Relaxed structures from a DFT study of In on B's site at the B core of the 30° Shockley partial in BAs (F-43m)

They can include metastable forms and reference structures, such as a clean host or a free molecule. Learned potentials proposed many of the starting structures, and made any amorphous part.

The defect in the dipole's cell (As288B287In, charge -2), relaxed in r2SCAN:
576
Lattice="18.0959 -16.6167 0.8433 17.1672 16.6167 -0.6945 0 0 13.5337" pbc="T T T"
As 10.556 7.938 -0.268
B 12.542 8.596 -0.151
B 24.259 8.655 -0.21
B 14.578 3.098 -0.058
As 14.53 5.169 -0.114
As 20.399 5.181 -0.093
B 16.485 5.862 -0.092
B 22.337 5.883 -0.137
As 16.47 7.934 -0.103
As 22.321 7.946 -0.146
B 18.424 8.626 -0.099
As 12.565 10.664 -0.122
As 18.435 10.699 -0.075
B 14.536 11.389 -0.075
B 20.387 11.391 -0.095
As 18.509 2.413 -0.021
B 20.443 3.112 -0.047
As 14.63 13.471 0.02
As 20.424 13.464 -0.041
B 16.582 14.167 0.033
As 10.867 -0.377 0.15
As 16.668 -0.353 0.088
B 12.78 0.326 0.079
B 18.594 0.341 0.066
B 10.933 -2.456 0.248
B 22.61 -2.408 0.234
B 9.05 -5.262 0.394
As 9.034 -3.222 0.388
As 26.692 -3.024 0.404
As 7.094 -5.915 0.499
B 26.68 -5.135 0.466
B 5.202 -2.462 0.608
As 5.288 -0.367 0.738
B 3.37 0.341 0.809
B 28.734 -2.377 0.852
As 34.772 -0.352 0.987
B 32.863 0.361 1.035
As 3.556 2.424 1.002
B 5.566 3.091 1.079
As 28.869 -0.282 1.176
As 5.599 5.175 1.152
B 29.113 3.218 1.32
As 29.135 5.258 1.339
B 7.584 5.846 1.315
B 25.248 5.929 1.448
B 9.567 8.653 1.386
As 9.644 2.347 1.499
As 27.183 2.533 1.489
As 11.565 5.158 1.495
As 23.32 5.201 1.542
As 13.527 7.917 1.549
As 25.238 7.977 1.454
As 21.431 2.425 1.646
B 11.602 3.081 1.565
B 23.356 3.133 1.583
As 17.473 5.172 1.609
B 13.534 5.846 1.563
B 19.418 5.867 1.599
As 19.402 7.934 1.588
B 15.489 8.621 1.587
B 21.346 8.629 1.558
As 15.507 10.697 1.615
As 21.352 10.693 1.578
B 17.47 11.392 1.631
As 8.042 -0.54 1.727
As 25.4 -0.293 1.748
B 21.526 0.353 1.729
As 15.576 2.405 1.659
B 17.518 3.102 1.658
As 17.531 13.468 1.7
B 19.481 14.165 1.684
As 13.747 -0.359 1.798
As 19.594 -0.348 1.761
B 9.864 0.298 1.816
B 15.677 0.336 1.764
As 15.797 -14.163 1.863
B 17.753 -13.469 1.851
As 17.799 -11.398 1.909
B 19.761 -10.711 1.925
As 19.777 -8.637 1.949
B 15.864 -7.939 1.947
As 15.844 -5.873 1.935
B 17.79 -5.183 1.922
As 11.901 -3.131 1.945
As 17.738 -3.113 1.875
B 13.829 -2.43 1.881
B 19.677 -2.42 1.872
B 13.914 -10.685 1.965
As 13.917 -8.625 1.98
B 21.741 -7.951 1.989
As 21.731 -5.873 1.97
B 11.941 -5.198 1.987
B 23.694 -5.174 2.029
As 23.656 -3.094 1.956
B 25.615 -2.359 2.002
As 25.694 -8.67 2.134
B 10.021 -7.962 2.076
As 10.009 -5.912 2.08
B 8.072 -2.525 2.093
As 27.679 -5.862 2.202
B 6.124 -5.235 2.218
B 27.17 0.575 2.178
As 6.145 -3.181 2.257
B 29.668 -5.205 2.382
As 29.711 -3.115 2.498
B 31.723 -2.438 2.541
As 2.401 -0.356 2.497
B 0.477 0.349 2.55
B 6.344 0.307 2.459
As 31.906 -0.349 2.709
B 30.03 0.358 2.797
As 6.556 2.371 2.775
As 30.082 2.463 2.94
B 28.162 5.945 3.045
B 8.576 3.022 3.091
B 26.206 3.295 3.14
As 8.578 5.127 3.054
As 26.204 5.302 3.135
B 10.554 5.844 3.148
As 10.555 7.941 3.114
B 22.342 5.881 3.245
As 22.324 7.944 3.237
B 12.532 8.622 3.216
B 24.266 8.642 3.175
As 12.549 10.709 3.239
As 12.619 2.391 3.304
As 24.325 2.462 3.277
B 14.573 3.089 3.328
B 20.447 3.111 3.335
As 14.531 5.156 3.269
As 20.403 5.18 3.29
B 16.484 5.858 3.292
As 16.473 7.93 3.279
B 18.426 8.624 3.284
As 18.441 10.696 3.308
B 14.527 11.396 3.305
B 20.392 11.392 3.288
As 20.44 13.465 3.342
B 18.606 0.343 3.444
B 24.36 0.37 3.387
As 18.512 2.414 3.361
As 14.581 13.475 3.381
B 16.557 14.168 3.402
As 18.71 -14.177 3.526
B 20.686 -13.483 3.547
B 16.745 -2.423 3.55
As 10.814 -0.378 3.534
As 16.671 -0.352 3.467
As 22.474 -0.335 3.454
B 12.745 0.322 3.477
B 14.85 -13.457 3.582
As 14.88 -11.389 3.633
As 20.736 -11.41 3.614
B 16.831 -10.703 3.611
As 16.84 -8.633 3.633
B 18.794 -7.946 3.635
As 18.778 -5.875 3.621
B 14.86 -5.184 3.625
B 20.732 -5.186 3.64
As 14.811 -3.116 3.578
As 20.684 -3.113 3.581
B 10.916 -2.448 3.638
B 22.633 -2.407 3.601
B 22.714 -10.732 3.675
As 22.732 -8.647 3.695
B 12.939 -7.937 3.682
As 12.921 -5.877 3.671
As 10.996 -8.628 3.751
B 24.706 -7.958 3.791
As 24.708 -5.86 3.754
B 9.037 -5.226 3.792
B 26.685 -5.142 3.843
As 9.005 -3.169 3.787
As 26.698 -3.035 3.785
As 7.095 -5.917 3.886
B 5.214 -2.46 3.993
B 27.226 0.569 4.002
B 28.735 -2.392 4.142
As 5.321 -0.373 4.121
B 3.4 0.339 4.189
As 34.759 -0.353 4.384
As 28.982 -0.316 4.43
B 32.834 0.354 4.439
As 3.561 2.423 4.382
B 5.562 3.1 4.457
As 5.598 5.178 4.534
As 27.211 2.52 4.719
B 29.132 3.201 4.651
As 29.142 5.247 4.698
B 7.582 5.845 4.697
B 9.564 8.652 4.769
As 9.622 2.341 4.878
B 11.59 3.072 4.948
As 11.56 5.151 4.877
As 23.318 5.202 4.933
B 13.531 5.842 4.935
B 25.247 5.926 4.858
As 13.526 7.912 4.912
As 25.237 7.976 4.857
B 21.344 8.627 4.941
As 25.519 -0.279 5.009
As 15.575 2.405 5.043
As 21.428 2.424 5.035
B 17.518 3.102 5.041
B 23.352 3.135 4.972
As 17.472 5.171 4.992
B 19.417 5.866 4.981
As 19.4 7.934 4.971
B 15.488 8.618 4.964
As 15.508 10.694 4.988
As 21.349 10.69 4.963
B 17.471 11.39 5.007
B 15.679 0.336 5.145
B 21.508 0.351 5.131
As 17.532 13.465 5.063
B 19.482 14.164 5.054
As 15.789 -14.17 5.25
B 17.75 -13.473 5.235
As 17.735 -3.115 5.249
B 19.673 -2.422 5.243
As 13.748 -0.359 5.175
As 19.585 -0.349 5.157
B 9.789 0.293 5.2
As 17.796 -11.401 5.292
B 13.916 -10.688 5.339
B 19.76 -10.713 5.307
As 19.776 -8.639 5.33
B 15.863 -7.94 5.328
As 15.843 -5.874 5.315
As 21.733 -5.871 5.349
B 17.788 -5.185 5.301
As 11.898 -3.129 5.326
As 23.665 -3.084 5.33
B 13.828 -2.43 5.265
As 13.917 -8.628 5.359
B 21.742 -7.951 5.37
B 11.94 -5.197 5.371
B 23.698 -5.17 5.406
B 25.635 -2.348 5.368
As 25.693 -8.672 5.517
B 10.019 -7.959 5.46
As 10.007 -5.909 5.461
B 8.053 -2.522 5.527
As 27.672 -5.863 5.584
B 6.12 -5.237 5.603
As 6.135 -3.185 5.648
B 29.658 -5.2 5.759
As 29.691 -3.104 5.812
B 6.263 0.322 5.84
B 31.7 -2.433 5.919
As 8.075 -0.534 5.921
As 2.412 -0.358 5.869
B 0.496 0.349 5.923
As 31.805 -0.338 6.117
B 29.852 0.388 6.213
As 6.532 2.379 6.158
As 30.03 2.473 6.322
As 8.572 5.121 6.438
B 28.171 5.92 6.414
B 8.565 3.015 6.475
B 26.266 3.122 6.512
As 26.239 5.208 6.508
B 10.549 5.837 6.531
As 10.553 7.932 6.493
B 22.335 5.883 6.628
As 22.32 7.946 6.621
B 12.539 8.593 6.578
B 24.257 8.656 6.556
As 12.563 10.657 6.589
B 24.504 0.383 6.737
As 12.621 2.39 6.686
As 18.509 2.413 6.744
As 24.343 2.444 6.651
B 14.573 3.096 6.71
B 20.442 3.112 6.718
As 14.527 5.166 6.652
As 20.398 5.181 6.673
B 16.482 5.861 6.675
As 16.468 7.933 6.663
B 18.423 8.625 6.668
As 18.434 10.697 6.692
B 14.533 11.386 6.676
B 20.385 11.389 6.673
As 14.623 13.47 6.73
As 20.419 13.463 6.729
As 16.669 -0.353 6.849
As 22.546 -0.337 6.813
B 18.594 0.341 6.828
B 16.579 14.165 6.76
As 18.715 -14.177 6.905
B 20.688 -13.483 6.927
As 20.667 -3.112 6.949
B 16.751 -2.425 6.931
As 10.842 -0.376 6.922
B 12.771 0.322 6.862
B 14.826 -13.466 6.964
As 14.87 -11.394 7.014
As 20.735 -11.41 6.996
B 16.825 -10.708 6.993
As 16.836 -8.636 7.014
B 18.791 -7.949 7.016
As 18.775 -5.877 7.001
B 14.862 -5.188 7.006
B 20.727 -5.187 7.018
As 14.816 -3.119 6.958
B 10.92 -2.454 7.026
B 22.604 -2.412 6.958
B 22.711 -10.731 7.057
As 10.997 -8.647 7.124
As 22.728 -8.648 7.078
B 12.94 -7.946 7.062
As 12.922 -5.883 7.051
As 24.698 -5.863 7.135
B 24.701 -7.961 7.173
B 9.046 -5.258 7.186
B 26.672 -5.141 7.222
As 9.02 -3.217 7.179
As 26.67 -3.026 7.167
As 7.091 -5.916 7.269
B 5.196 -2.464 7.38
B 28.719 -2.382 7.48
As 5.266 -0.366 7.507
B 3.362 0.341 7.591
As 34.768 -0.355 7.737
B 32.855 0.356 7.791
As 3.548 2.426 7.771
B 5.551 3.105 7.842
As 28.861 -0.295 7.949
As 5.591 5.18 7.92
B 29.108 3.209 8.056
As 29.133 5.252 8.086
B 7.578 5.842 8.081
B 9.562 8.648 8.148
B 25.246 5.929 8.204
As 25.238 7.973 8.213
As 9.626 2.341 8.266
As 27.177 2.529 8.258
B 11.596 3.072 8.332
B 23.355 3.134 8.346
As 11.559 5.154 8.261
As 23.319 5.201 8.306
B 13.527 5.853 8.325
As 13.518 7.93 8.304
B 15.484 8.624 8.35
B 21.343 8.624 8.326
As 21.344 10.686 8.347
As 15.579 2.407 8.425
As 21.431 2.424 8.409
B 17.52 3.103 8.424
As 17.472 5.172 8.376
B 19.417 5.866 8.366
As 19.398 7.933 8.355
As 15.5 10.701 8.375
B 17.462 11.392 8.393
B 19.46 14.164 8.446
As 19.596 -0.349 8.524
As 25.383 -0.294 8.517
B 15.691 0.337 8.528
B 21.527 0.351 8.492
As 17.506 13.468 8.454
As 15.795 -14.167 8.622
B 17.751 -13.472 8.611
As 17.742 -3.114 8.634
B 13.839 -2.433 8.647
B 19.682 -2.421 8.628
As 13.77 -0.361 8.556
B 9.831 0.293 8.618
As 17.796 -11.401 8.673
B 13.913 -10.689 8.725
B 19.757 -10.716 8.689
As 13.917 -8.628 8.742
As 19.771 -8.643 8.713
B 15.864 -7.941 8.711
As 15.846 -5.874 8.698
As 21.717 -5.884 8.731
B 17.791 -5.185 8.685
As 11.912 -3.138 8.706
As 23.58 -3.104 8.679
B 25.495 -2.377 8.705
B 10.028 -7.982 8.836
B 21.733 -7.961 8.753
As 10.022 -5.942 8.839
B 11.948 -5.207 8.752
B 23.672 -5.189 8.785
As 25.687 -8.677 8.9
B 8.058 -2.573 8.915
As 27.668 -5.87 8.956
B 6.117 -5.248 8.989
As 6.123 -3.197 9.034
As 29.844 -3.235 8.978
B 27.161 0.572 8.96
B 29.689 -5.27 9.092
As 8.058 -0.564 9.216
B 6.241 0.324 9.217
B 31.767 -2.449 9.257
As 2.373 -0.357 9.262
B 0.456 0.347 9.312
As 31.902 -0.35 9.468
B 30.051 0.422 9.547
As 6.532 2.385 9.541
As 30.098 2.51 9.678
As 8.573 5.128 9.823
B 28.167 5.936 9.804
B 8.572 3.022 9.86
B 26.195 3.319 9.895
As 26.2 5.316 9.892
B 10.552 5.846 9.916
As 10.552 7.945 9.88
B 24.265 8.63 9.94
As 24.321 2.469 10.042
As 14.529 5.168 10.036
B 22.342 5.877 10.012
As 16.467 7.934 10.046
As 22.322 7.939 10.004
B 12.53 8.629 9.984
As 12.551 10.715 10.006
As 12.63 2.395 10.067
As 18.514 2.413 10.128
B 14.579 3.098 10.093
B 20.449 3.109 10.101
As 20.403 5.178 10.056
B 16.483 5.862 10.058
B 18.421 8.626 10.051
As 18.431 10.698 10.075
B 14.526 11.396 10.072
B 20.382 11.388 10.056
As 14.57 13.474 10.147
As 20.413 13.46 10.111
As 16.681 -0.352 10.232
As 22.47 -0.333 10.222
B 12.801 0.326 10.234
B 18.612 0.341 10.211
B 24.356 0.376 10.157
B 16.543 14.167 10.168
As 18.698 -14.179 10.292
B 20.674 -13.484 10.315
B 14.863 -13.437 10.34
As 14.823 -3.119 10.343
As 20.673 -3.113 10.348
B 16.757 -2.424 10.316
As 10.898 -0.382 10.304
As 14.887 -11.377 10.397
As 20.725 -11.415 10.381
B 16.835 -10.697 10.376
B 22.7 -10.742 10.444
As 16.841 -8.63 10.399
B 12.944 -7.942 10.447
B 18.794 -7.945 10.402
As 12.928 -5.882 10.436
As 18.776 -5.875 10.388
B 14.867 -5.186 10.391
B 20.729 -5.187 10.407
B 10.938 -2.468 10.404
B 22.613 -2.406 10.364
As 22.712 -8.667 10.464
As 11.003 -8.64 10.512
As 24.662 -5.917 10.519
As 9.046 -3.271 10.547
As 26.332 -3.152 10.457
B 24.677 -7.994 10.558
B 9.057 -5.298 10.553
B 26.61 -5.209 10.588
As 7.096 -5.934 10.65
B 5.186 -2.464 10.759
B 27.216 0.639 10.784
In 28.619 -2.386 10.914
As 5.234 -0.363 10.884
B 3.341 0.348 10.968
As 34.748 -0.353 11.153
B 32.83 0.354 11.206
As 3.546 2.43 11.155
B 5.556 3.099 11.233
As 29.044 -0.011 11.267
As 5.593 5.178 11.306
B 29.134 3.216 11.423
As 27.185 2.577 11.486
As 29.145 5.256 11.467
B 7.581 5.844 11.468
B 9.563 8.658 11.536
As 9.647 2.352 11.647
As 11.565 5.161 11.643
B 25.247 5.927 11.625
As 25.239 7.972 11.624
B 11.608 3.083 11.713
B 23.351 3.135 11.74
As 23.318 5.202 11.701
B 13.532 5.855 11.706
B 19.418 5.866 11.748
As 13.522 7.93 11.692
As 19.399 7.934 11.737
B 15.486 8.624 11.734
B 21.344 8.626 11.707
As 21.347 10.689 11.727
As 25.517 -0.274 11.778
As 15.581 2.408 11.808
As 21.428 2.424 11.804
B 17.522 3.103 11.807
As 17.473 5.173 11.759
As 15.503 10.699 11.761
B 17.465 11.392 11.778
As 17.511 13.466 11.841
B 19.464 14.164 11.828
As 13.773 -0.361 11.942
As 19.586 -0.348 11.929
B 15.694 0.337 11.911
B 21.508 0.35 11.903
As 15.782 -14.164 12.017
B 17.744 -13.472 12.004
As 17.741 -3.114 12.023
B 13.842 -2.433 12.03
B 19.68 -2.421 12.021
As 8.073 -0.569 11.966
B 9.896 0.303 11.97
As 17.794 -11.399 12.061
B 13.921 -10.682 12.107
B 19.757 -10.713 12.076
As 13.92 -8.624 12.128
As 19.772 -8.639 12.1
B 21.736 -7.955 12.141
B 15.866 -7.938 12.096
As 15.846 -5.872 12.084
As 21.725 -5.874 12.122
B 11.949 -5.208 12.137
B 17.791 -5.184 12.072
As 11.917 -3.14 12.093
As 23.611 -3.083 12.127
B 25.549 -2.353 12.14
B 10.028 -7.982 12.228
As 10.023 -5.941 12.229
B 23.688 -5.176 12.179
B 8.077 -2.577 12.242
As 25.688 -8.674 12.286
As 27.668 -5.853 12.354
B 6.121 -5.243 12.365
As 6.132 -3.188 12.406
B 29.689 -5.243 12.577
As 2.387 -0.358 12.647
B 6.308 0.306 12.573
B 31.765 -2.432 12.744
B 0.48 0.349 12.696
As 29.856 -3.196 12.866
As 31.819 -0.326 12.9
As 6.555 2.37 12.921
B 29.901 0.483 13.038
As 30.05 2.535 13.123
B 8.582 3.017 13.245
As 8.578 5.124 13.206
B 28.174 5.92 13.193
B 26.258 3.141 13.287
As 26.237 5.219 13.284
B 10.554 5.843 13.299
As 24.343 2.445 13.421
B 24.505 0.38 13.505
As 12.628 2.396 13.452
As 22.548 -0.336 13.588
As 18.709 -14.176 13.676
B 20.683 -13.479 13.7
B 14.84 -13.439 13.74
As 14.817 -3.119 13.731
As 20.672 -3.109 13.742
B 16.752 -2.424 13.702
As 14.88 -11.377 13.786
As 20.734 -11.407 13.766
B 16.831 -10.697 13.763
B 22.712 -10.731 13.829
As 16.84 -8.629 13.785
As 22.73 -8.646 13.848
B 12.941 -7.946 13.833
B 18.794 -7.944 13.787
As 12.923 -5.883 13.823
As 18.778 -5.873 13.773
B 14.863 -5.187 13.776
B 20.73 -5.183 13.794
As 10.999 -8.646 13.902
B 24.703 -7.957 13.942
As 24.704 -5.858 13.907
